hafnium titanium sulfide Hf₅TiS₆ (space group P-62m, No. 189), under biaxial strain of +2% in the (0001) plane; r2SCAN meta-GGA (remark: without LO-TO splitting); highest-frequency Γ mode without LO–TO splitting 351 cm-1
Ba3Sr4O7 (space group Immm); r²SCAN+D4; E_form -2.89 eV atom⁻¹
hexagonal close-packed Al, under uniaxial strain of +1.6% in the [0001] direction, other dimensions fixed; GW (G0W0@PBEsol); mean carrier speed at the Fermi energy 14.74 10⁵ m/s
Hf₃Fe₂Ni intermetallic (space group P4/mmm, No. 123); WC; E_form -0.34 eV atom⁻¹
cadmium tin bromide CdSnBr₆ (space group R-3, No. 148); HSE06 hybrid DFT; E_form -0.80 eV atom⁻¹
BaMgAsH (space group P4/nmm, No. 129); DFT-LDA (remark: without LO-TO splitting); highest-frequency Γ mode without LO–TO splitting 837 cm-1
lead cadmium sulfide Pb₆CdS₇ (space group I4/mmm, No. 139); HSE06 hybrid DFT; calculated direct band gap 1.244 eV
Nb₅Ag intermetallic (space group P4/mmm, No. 123); DFT (PBEsol); B0 171 GPa
RbCaSbBr₆ (space group P312, No. 149); HISS+SOC; calculated bandgap 3.83 eV
Ca2AuBi (space group Fm-3m), -1.5% biaxial strain in the (001) plane; PET-OMat-S (machine-learned potential); volume per atom 27.2 Å^3/atom
indium gallium sulfide InGaS₃ (space group P6₃/mmc, No. 194); r²SCAN+D3(BJ); reciprocal of the direction-averaged inverse hole effective mass 0.154 m_e
Lu3AuO6 (space group P-1); DFT (PBEsol); electron band mass 1.64 m_e